{"formula": "Pb2CaMoO6", "sg": "Fm-3m", "case": "on the lattice of Ba2CaMoO6", "xc": "HSE06@PBE", "computed smallest direct gap [eV]": 3.419}